Simulation summary

DFT-PBEsol run on Hf2CoSn [P21/m], (010) surface, 5.4 Å film finished: calculated band gap Eg = 0.0 eV
GAM run on Cu4MnHgGe2Te8 [Amm2] finished: calculated band gap Eg = 0.0 eV
r2SCAN+SOC run on KTlCl2 [R3m], (11-20) surface, 10.8 Å film finished: calculated band gap Eg = 3.9 eV
HISS+SOC run on AuPtLaSi₂(1 0 0) slab [P4/nmm], 12.9 Å thick film finished: calculated band gap Eg = 0.0 eV
HISS run on Ga₃RhLa(1 0 0) slab [I4mm], 8.6 Å thick film finished: calculated band gap Eg = 0.0 eV
hybrid DFT (HSE06) run on Sc₂Te₃(0 1 0) slab [C2/m], 6.1 Å thick film finished: calculated band gap Eg = 1.4 eV
PBEsol+DMFT run on ScFeCo2Sb2 [Pmn21] finished: calculated band gap Eg = 0.0 eV
HISS run on CrGe₂F₆ [P1̄], ultrathin sheet, 1-layer slab finished: calculated band gap Eg = 5.1 eV
hybrid DFT (HSE06) run on Ag₂Pd₇(112̄0) slab [P3̄1m], 9.6 Å thick film finished: calculated band gap Eg = 0.0 eV
HISS run on CdSe [P42/mnm], (001) surface, 8.6 Å film finished: calculated band gap Eg = 2.7 eV; vs experiment: bulk CdSe (α, P63mc): band gap 1.74 eV (298 K)
hybrid DFT (HSE06) run on MnSn₂Te₄ [C2/m] finished: calculated band gap Eg = 0.0 eV
hybrid DFT (HSE06) run on In₂Ca₂SrGe(0 1 0) slab [Cmcm], 5.8 Å thick film finished: calculated band gap Eg = 0.0 eV
hybrid DFT (HSE06) run on Ga₆Pd₂Ni₂Ca [Amm2] finished: calculated band gap Eg = 0.0 eV
DFT-PBEsol run on Zr₆C₃O₂(1 1 0) slab [C2/m], 4.7 Å thick film finished: calculated band gap Eg = 0.0 eV
rMS-RPBEl run on In₂Rh(1 1 1) slab [Fm3̄m], 10.9 Å thick film finished: calculated band gap Eg = 0.0 eV
HISS run on USb₂O₆ [C2/m] finished: calculated band gap Eg = 3.3 eV
DFT (r2SCAN) run on Ni2H [P-3m1], (10-11) surface, 9.6 Å film finished: calculated band gap Eg = 0.0 eV
DFT (LDA) run on C3NH5Br [P-1] finished: calculated band gap Eg = 3.6 eV
BEEF-vdW run on Zr2FeIn, (110) film, about 9 Å thick (on the ordered crystal's own axes) finished: calculated band gap Eg = 0.0 eV
DFT (r2SCAN) run on PbCoRuO₆(112̄0) slab [P312], 10.1 Å thick film (remark: doubtful) finished: calculated band gap Eg = 0.3 eV
hybrid DFT (HSE06) run on Nb₃TiC₂N₂ [I4/mmm] finished: calculated band gap Eg = 0.0 eV
hybrid DFT (HSE06) run on Nb₂CaO₆(0 1 0) slab [C2/m], 3.8 Å thick film finished: calculated band gap Eg = 5.0 eV
optPBE-vdW run on Ba2AuO4 [I4/mmm], (001) surface, 19.3 Å film finished: calculated band gap Eg = 0.0 eV
hybrid DFT (HSE06) run on AlTaZrC [Imm2] finished: calculated band gap Eg = 0.0 eV
hybrid DFT (HSE06) run on Ba2HgSbBi [Cmc21], (100) surface, 4.9 Å film finished: calculated band gap Eg = 1.4 eV
HSE12 run on LaPbO2Cl [P21/m] finished: calculated band gap Eg = 4.6 eV
HSE06+D3 run on Te2O3F2 [P-1] finished: calculated band gap Eg = 4.8 eV
evGW@r2SCAN run on La2Se3S [Imm2] finished: calculated band gap Eg = 2.6 eV
hybrid DFT (HSE06) run on PdCo, (101̄0) slab, approximately 9 Å thick, {211} in cubic notation, with iridium replacing the outermost palladium finished: calculated band gap Eg = 0.0 eV
hybrid DFT (HSE06) run on RuB [I4₁md] finished: calculated band gap Eg = 0.0 eV
HSEsol run on Pt₄Rh₃Ru₂(1 0 0) slab [C2/m], 5.5 Å thick film finished: calculated band gap Eg = 0.0 eV
HISS run on Na₅HCl₄(1 0 0) slab [I4/mmm], 7.8 Å thick film finished: calculated band gap Eg = 4.8 eV